the aqueous oxidation of the Si-Si bond of SiH2-Si on an edge of a ten-atom cage cut from silicon and capped with H, as on a (100) face (a cluster model of silicon) by H2O2 with NH3, 3 further explicit waters, etchant at 1 mol/L, its parts already together, multistep oxidation
functional: ωB97M-V/SMD//B3LYP-D4
remark: this method missed its lab check
electronic energy of the reactant complex relative to the separated reactants: -27.4 kJ/mol
electronic energy of the first transition state relative to the separated reactants (Si-O forms): 1.7 kJ/mol
electronic energy of the intermediate relative to the separated reactants (adduct): -15.5 kJ/mol
electronic energy of the second transition state relative to the separated reactants (Si-O forms, Si-Si breaks, O-O breaks and H transfer): 16.5 kJ/mol
electronic energy of the product complex relative to the separated reactants: -498.8 kJ/mol

wet-etch step in which HF and H3O⁺ in water jointly break the Ge-Si bond of the SiGe cluster model GeH(OH)2-SiH3, 1 M pre-complexed etchant, +3 explicit H2O, associative route
functional: ωB97M-V/SMD//B3LYP-D4
remark: this method missed its lab check
electronic energy of the reactant complex relative to the separated reactants: -56.4 kJ/mol
electronic energy of the first transition state relative to the separated reactants (Ge-F forms and 2 H transfers): -29.7 kJ/mol
electronic energy of the intermediate relative to the separated reactants (adduct): -68.6 kJ/mol
electronic energy of the second transition state relative to the separated reactants (Ge-Si breaks and 4 H transfers): 113.3 kJ/mol
electronic energy of the product complex relative to the separated reactants: -77.6 kJ/mol

the aqueous cleavage of the Si-N bond of Si(OH)3-NHSi(NH2)3 (a cluster model of silicon nitride) by H3PO4, 3 further explicit waters, etchant at 1 mol/L, associative path
functional: ωB97M-V/SMD//B3LYP-D4
remark: this method missed its lab check
electronic energy of the reactant complex relative to the separated reactants: -97.0 kJ/mol
electronic energy of the first transition state relative to the separated reactants (Si-O forms): -40.0 kJ/mol
electronic energy of the intermediate relative to the separated reactants (adduct): -89.2 kJ/mol
electronic energy of the second transition state relative to the separated reactants (Si-N breaks): -83.8 kJ/mol
electronic energy of the product complex relative to the separated reactants: -126.6 kJ/mol

aqueous-phase hydrolysis of the Si-O linkage by H3O⁺ in the Si(OH)3-OSiH3 cluster representing SiO2, 4 additional explicit water molecules, 1 M etchant, associative mechanism
functional: ωB97M-V/SMD//B3LYP-D4
remark: this method missed its lab check; probably too high, as the hydronium must stay beside the bond
electronic energy of the reactant complex relative to the separated reactants: -41.4 kJ/mol
electronic energy of the first transition state relative to the separated reactants (Si-O forms): -5.9 kJ/mol
electronic energy of the first intermediate relative to the separated reactants (adduct): -11.8 kJ/mol
electronic energy of the second transition state relative to the separated reactants (H transfer): 11.9 kJ/mol
electronic energy of the second intermediate relative to the separated reactants (adduct): 10.5 kJ/mol
electronic energy of the third transition state relative to the separated reactants (Si-O breaks and 2 H transfers): 17.0 kJ/mol

Ge-O bond rupture in Ge(OH)3-OH induced by OH⁻ in aqueous solution, 3 additional explicit water molecules, 1 M etchant, associative mechanism
functional: ωB97M-V/SMD//B3LYP-D4
remark: this method missed its lab check
electronic energy of the reactant complex relative to the separated reactants: -84.4 kJ/mol
electronic energy of the first transition state relative to the separated reactants (Ge-O forms and H transfer): -51.2 kJ/mol
electronic energy of the intermediate relative to the separated reactants (adduct): -98.7 kJ/mol
electronic energy of the second transition state relative to the separated reactants (Ge-O breaks and 2 H transfers): -45.9 kJ/mol
electronic energy of the product complex relative to the separated reactants: -84.0 kJ/mol

rupture by HF in an aqueous medium of the silicon-silicon bond in the Si(OH)3-Si(SiH3)(GeH3)2 cluster used to model SiGe, 3 additional explicit water molecules, 1 M etchant, associative mechanism
functional: ωB97M-V/SMD//B3LYP-D4
remark: this method missed its lab check
electronic energy of the reactant complex relative to the separated reactants: -42.3 kJ/mol
electronic energy of the first transition state relative to the separated reactants (Si-F forms and H transfer): -14.8 kJ/mol
electronic energy of the first intermediate relative to the separated reactants (adduct): -33.5 kJ/mol
electronic energy of the second transition state relative to the separated reactants (Si-Si breaks): -11.7 kJ/mol
electronic energy of the second intermediate relative to the separated reactants (with the bond broken and a new group on the center): -29.6 kJ/mol
electronic energy of the third transition state relative to the separated reactants (H transfer): -19.5 kJ/mol

aqueous Si-Ge scission with F⁻ as the etching species (Si(GeH3)(OH)2-GeH3 cluster for SiGe), no added explicit water, 1 mol L⁻¹ etchant, associative reaction path
functional: ωB97M-V/SMD//B3LYP-D4
remark: this method missed its lab check; with so few waters the separated reactants lie too high, so the etchant seems too reactive
electronic energy of the reactant complex relative to the separated reactants: -59.0 kJ/mol
electronic energy of the first transition state relative to the separated reactants (Si-F forms): -52.9 kJ/mol
electronic energy of the first intermediate relative to the separated reactants (adduct): -89.8 kJ/mol
electronic energy of the second transition state relative to the separated reactants (Si-Ge breaks): -87.6 kJ/mol
electronic energy of the second intermediate relative to the separated reactants (with the bond broken and a new group on the center): -95.6 kJ/mol
electronic energy of the third transition state relative to the separated reactants (H transfer): -67.3 kJ/mol

Al-N bond breaking by OH⁻(aq) in AlN modeled as an Al(OH)F(H2O)-NHAl(OH)2(H2O) cluster, 3 more waters included explicitly, 1 mol dm⁻³ etchant, proceeds by hydrolysis
functional: ωB97M-V/SMD//B3LYP-D4
remark: this method missed its lab check; includes the metal's uptake of water; the metal may hold too few waters; forms with a further bridge, which can be much lower, were left out
electronic energy of the reactant complex relative to the separated reactants: -148.1 kJ/mol
electronic energy of the transition state relative to the separated reactants (Al-N breaks): -94.8 kJ/mol
electronic energy of the product complex relative to the separated reactants: -191.0 kJ/mol

breaking of the Ti-O bond in a cluster model of TiO2, Ti(OH)F2-OTi(OH)3, on reaction with HCl in the aqueous phase, 3 extra explicit H2O, [preassociated etchant] = 1 M, via initial coordination of the entering group to the metal
functional: ωB97M-V/SMD//B3LYP-D4
remark: this method missed its lab check; includes the metal's uptake of water; the metal may hold too few waters; forms with a further bridge, which can be much lower, were left out
electronic energy of the reactant complex relative to the separated reactants: -109.0 kJ/mol
electronic energy of the intermediate relative to the separated reactants (with the bond whole and a new group other than water on the metal): -100.6 kJ/mol
electronic energy of the second transition state relative to the separated reactants (Ti-O breaks): -70.2 kJ/mol
electronic energy of the product complex relative to the separated reactants: -95.3 kJ/mol

oxidation of the Si–Ge bond in Si(GeH3)2(OH)-GeH3 (a cluster model of SiGe) by aqueous H2O2 in the presence of HCl, 3 more explicit waters, c(etchant) = 1 mol/L, etchant preassembled, oxidation in multiple steps
functional: ωB97M-V/SMD//B3LYP-D4
remark: this method missed its lab check
electronic energy of the reactant complex relative to the separated reactants: -42.5 kJ/mol
electronic energy of the first transition state relative to the separated reactants (Si-O forms and H transfer): -6.1 kJ/mol
electronic energy of the intermediate relative to the separated reactants (adduct): -5.6 kJ/mol
electronic energy of the product complex relative to the separated reactants: -504.8 kJ/mol

aqueous cleavage of the Si-Si bond of SiH2-SiH2 in the ring SiH2(SiH2)5 (a cluster model of amorphous silicon) by HF, 3 additional explicit water molecules, 1 M etchant, associative mechanism
functional: ωB97M-V/SMD//B3LYP-D4
remark: this method missed its lab check
electronic energy of the reactant complex relative to the separated reactants: -20.1 kJ/mol
electronic energy of the first transition state relative to the separated reactants (Si-F forms and 2 H transfers): 34.9 kJ/mol
electronic energy of the intermediate relative to the separated reactants (adduct): 26.5 kJ/mol
electronic energy of the second transition state relative to the separated reactants (Si-Si breaks and H transfer): 61.5 kJ/mol
electronic energy of the product complex relative to the separated reactants: -90.7 kJ/mol

Si–C bond breaking by F⁻ in aqueous solution for SiF3–C2H5, a cluster model of an unexposed or plasma-treated low-k dielectric film, 3 additional explicit water molecules, 1 M etchant, associative mechanism
functional: ωB97M-V/SMD//B3LYP-D4
remark: this method missed its lab check
electronic energy of the reactant complex relative to the separated reactants: -20.8 kJ/mol
electronic energy of the first transition state relative to the separated reactants (Si-F forms and Si-O forms): 22.6 kJ/mol
electronic energy of the intermediate relative to the separated reactants (adduct): -56.7 kJ/mol
electronic energy of the second transition state relative to the separated reactants (Si-C breaks and H transfer): 53.9 kJ/mol
electronic energy of the product complex relative to the separated reactants: -177.3 kJ/mol

aqueous-phase hydrolysis of the Ti-O linkage by water in the Ti(OH)3-OTi(OH)3 cluster representing TiO2, neat H₂O, hydrolytic route, 4 added explicit H₂O
functional: ωB97M-V/SMD//B3LYP-D4
remark: this method missed its lab check; includes the metal's uptake of water; the metal may hold too few waters; forms with a further bridge, which can be much lower, were left out
electronic energy of the reactant complex relative to the separated reactants: -85.0 kJ/mol
electronic energy of the transition state relative to the separated reactants (Ti-O breaks): -54.9 kJ/mol
electronic energy of the product complex relative to the separated reactants: -49.0 kJ/mol

splitting of the Si–H bond of the silicon-mimicking cluster SiH2(SiH3)-H by a water molecule with NH3 assisting in aqueous media, 3 additional explicit water molecules, 1 M etchant, associative mechanism
functional: ωB97M-V/SMD//B3LYP-D4
remark: this method missed its lab check
electronic energy of the reactant complex relative to the separated reactants: -17.8 kJ/mol
electronic energy of the first transition state relative to the separated reactants (Si-O forms and H transfer): 23.0 kJ/mol
electronic energy of the intermediate relative to the separated reactants (adduct): 12.5 kJ/mol
electronic energy of the second transition state relative to the separated reactants (Si-N forms, Si-H breaks and H transfer): 49.1 kJ/mol
electronic energy of the product complex relative to the separated reactants: -56.4 kJ/mol

aqueous-phase oxidation of SiH2-Si at its Si-Si bond (edge site, H-passivated Si10 cluster, (100) model) by H2O2 with HCl, 3 extra waters included explicitly, relative to the preassociated etchant at 1 M, single-step oxidation path
functional: ωB97M-V/SMD//B3LYP-D4
remark: this method missed its lab check
electronic energy of the reactant complex relative to the separated reactants: -23.4 kJ/mol
electronic energy of the transition state relative to the separated reactants (2 Si-O bonds form, Si-Si breaks, O-O breaks and 2 H transfers): 76.3 kJ/mol
electronic energy of the product complex relative to the separated reactants: -500.6 kJ/mol

the aqueous cleavage of the Si-O bond of Si(OSiH3)2F-OSiH3 (a cluster model of SiO2) by NH2OH (by its O), 3 further explicit waters, etchant at 1 mol/L, associative path
functional: ωB97M-V/SMD//B3LYP-D4
remark: this method missed its lab check
electronic energy of the reactant complex relative to the separated reactants: -40.1 kJ/mol
electronic energy of the first transition state relative to the separated reactants (Si-O forms): -27.3 kJ/mol
electronic energy of the first intermediate relative to the separated reactants (adduct): -58.8 kJ/mol
electronic energy of the second transition state relative to the separated reactants (H transfer): 4.7 kJ/mol
electronic energy of the second intermediate relative to the separated reactants (adduct): 2.1 kJ/mol
electronic energy of the third transition state relative to the separated reactants (Si-O breaks): 5.5 kJ/mol

the aqueous cleavage of the Si-O bond of Si(OH)3-OPO(OH)2 (a cluster model of phosphosilicate glass) by F⁻ with NH4⁺, 3 further explicit waters, etchant at 1 mol/L, its parts already together, associative path
functional: ωB97M-V/SMD//B3LYP-D4
remark: this method missed its lab check
electronic energy of the reactant complex relative to the separated reactants: -96.2 kJ/mol
electronic energy of the first transition state relative to the separated reactants (Si-F forms): -73.1 kJ/mol
electronic energy of the intermediate relative to the separated reactants (adduct): -117.7 kJ/mol
electronic energy of the second transition state relative to the separated reactants (Si-O breaks): -103.1 kJ/mol
electronic energy of the product complex relative to the separated reactants: -117.8 kJ/mol

the aqueous cleavage of the Si-F bond of Si(SiH3)3-F (a cluster model of silicon after a halogen's etch) by water, 1 further explicit water, in pure water, direct path with no adduct
functional: ωB97M-V/SMD//B3LYP-D4
remark: this method missed its lab check
electronic energy of the reactant complex relative to the separated reactants: -27.4 kJ/mol
electronic energy of the transition state relative to the separated reactants (Si-O forms, Si-F breaks and 2 H transfers): 53.4 kJ/mol
electronic energy of the product complex relative to the separated reactants: -2.2 kJ/mol

breaking of the Ga-As bond in a cluster model of GaAs, Ga(OH)2(H2O)-AsH2, on reaction with H3PO4 in the aqueous phase, 1 M etchant, 6 more waters treated explicitly, bond from the metal to the incoming group forms first
functional: ωB97M-V/SMD//B3LYP-D4
remark: this method missed its lab check; includes the metal's uptake of water; the metal may hold too few waters
electronic energy of the reactant complex relative to the separated reactants: -100.7 kJ/mol
electronic energy of the first transition state relative to the separated reactants (Ga-O forms): -70.1 kJ/mol
electronic energy of the first intermediate relative to the separated reactants (with the bond whole and a new group other than water on the metal): -117.3 kJ/mol
electronic energy of the second transition state relative to the separated reactants (H transfer): -28.8 kJ/mol
electronic energy of the second intermediate relative to the separated reactants (with the bond whole and a new group other than water on the metal): -87.5 kJ/mol
electronic energy of the product complex relative to the separated reactants: -105.3 kJ/mol

aqueous cleavage of the Si-N bond of Si(OSi(OH)3)(OH)2-NHSiH3 (a cluster model of nitride with silica on it) by OH⁻ with N(CH3)4⁺, 1 M pre-complexed etchant, +3 explicit H2O, associative route
functional: ωB97M-V/SMD//B3LYP-D4
remark: this method missed its lab check
electronic energy of the reactant complex relative to the separated reactants: -120.3 kJ/mol
electronic energy of the first transition state relative to the separated reactants (Si-O forms and H transfer): -77.9 kJ/mol
electronic energy of the first intermediate relative to the separated reactants (adduct): -103.8 kJ/mol
electronic energy of the second transition state relative to the separated reactants (H transfer): -67.8 kJ/mol
electronic energy of the second intermediate relative to the separated reactants (adduct): -102.2 kJ/mol
electronic energy of the third transition state relative to the separated reactants (Si-N breaks): -94.7 kJ/mol

the aqueous cleavage of the Hf-O bond of Hf(OSiH3)2(OH)-OSiH3 (a cluster model of a silicate of Hf) by H3PO4, 3 further explicit waters, etchant at 1 mol/L, a path on which the metal first binds the new group
functional: ωB97M-V/SMD//B3LYP-D4
remark: this method missed its lab check; includes the metal's uptake of water; the metal may hold too few waters; forms with a further bridge, which can be much lower, were left out
electronic energy of the reactant complex relative to the separated reactants: -143.7 kJ/mol
electronic energy of the first transition state relative to the separated reactants (Hf-O forms): -116.0 kJ/mol
electronic energy of the first intermediate relative to the separated reactants (with the bond whole and a new group other than water on the metal): -175.6 kJ/mol
electronic energy of the second transition state relative to the separated reactants (2 H transfers): -137.9 kJ/mol
electronic energy of the second intermediate relative to the separated reactants (with the bond whole and a new group other than water on the metal): -150.2 kJ/mol
electronic energy of the third transition state relative to the separated reactants (Hf-O breaks): -125.3 kJ/mol